AlB2-type NbB2 (P6/mmm), at 2 GPa by DFT-PBEsol => electrical resistivity at 300 K 8.3 uOhm cm [experiment: NbB2 (P6/mmm) at ambient pressure: resistivity = 32 μΩ cm (300 K)]